Computed values

formula & space group & case & functional & ionization potential [eV] \\
\hline
tetragonal SrCrF4(101) surface & I4/mcm & top layer F, then Cr, from the bulk band edges & HSE06 & 6.1 \\